Simulation summary

When WTa<sub>5</sub>Cr<sub>2</sub>N<sub>8</sub> (space group No. 12) is calculated with r²SCAN, the density of states within about 0.4 eV of the Fermi level is 0.427 states/eV per atom.
We ran PBEsol on TiMo2NbO8 (space group Immm) and found that its density of states within about 0.4 eV of the Fermi level is 0.420 states/eV per atom.
We ran r²SCAN on Nb<sub>2</sub>MoVO<sub>8</sub> (space group No. 6) and found that its density of states within about 0.4 eV of the Fermi level is 0.370 states/eV per atom, its spin polarisation near the Fermi level is 43.58 % and its largest spin moment on one atom is 1.625 μB.
When Hf3NbO8 (space group P4/mmm) is calculated with RPBE (remark: doubtful), the density of states within about 0.4 eV of the Fermi level is 0.309 states/eV per atom.
When ordered Sn<sub>0.25</sub>Ge<sub>0.75</sub> (space group No. 8) ([001], [100] shear strain component = +3%) is calculated with PBEsol, the density of states within about 0.4 eV of the Fermi level is 0.109 states/eV per atom, the energy relative to the unstrained cell is 2.200 meV/atom and the shear stress is 0.909 GPa.
We ran PBEsol on InCuO (space group No. 15) and found that its density of states within about 0.4 eV of the Fermi level is 0.204 states/eV per atom.
We ran optB88-vdW on HfZr<sub>5</sub>N<sub>6</sub> (space group No. 187) and found that its density of states within about 0.4 eV of the Fermi level is 0.266 states/eV per atom.
We ran PBE on MgMn3V4O12 (space group Im-3) and found that its density of states within about 0.4 eV of the Fermi level is 0.438 states/eV per atom, its spin polarisation near the Fermi level is 71.62 % and its largest spin moment on one atom is 3.947 μB.
We ran revPBE on HfZrRuN<sub>3</sub> (space group No. 164) and found that its density of states within about 0.4 eV of the Fermi level is 0.219 states/eV per atom.
When HfVSe<sub>4</sub> (space group No. 164) ((0001) plane strained biaxially by -1%) is calculated with PBE, the density of states within about 0.4 eV of the Fermi level is 0.442 states/eV per atom, the spin polarisation near the Fermi level is 58.81 % and the largest spin moment on one atom is 1.520 μB.
We ran PBEsol on SrIrCd<sub>4</sub> (space group No. 51) and found that its density of states within about 0.4 eV of the Fermi level is 0.442 states/eV per atom.
When Ba<sub>2</sub>La<sub>2</sub>CdO<sub>6</sub> (space group No. 139) is calculated with PBEsol, the density of states within about 0.4 eV of the Fermi level is 0.073 states/eV per atom.